Computed values

## MnFe5CoNi (Immm)
MEAM (force field) results
remark: without LO-TO splitting
highest phonon wavenumber at q = 0 (without LO–TO splitting): 293 1/cm

## Pb4GeS2Se3 (#166)
HSE results
calculated bandgap: 0.68 eV